Calculated properties

- gaseous ReO2Cl3, name: trichlorodioxorhenium: ωB97X-D3(BJ) θ_max(Cl–Re–O) 125 deg, bond angle ∠(O–Re–O) 110 deg